Computed values

Compound	Symmetry	Case	Functional	HSE06 diffusion barrier for interstitial lithium along the most favourable path [eV]
LiGaSiSe4	No. 82	ion: Li, by: interstitial, directions: 1	HSE06 (on a learned potential's structures, which DFT didn't relax again where its forces were small, with any size correction from that potential's own relaxations, and in HSEsol's lattice)	0.4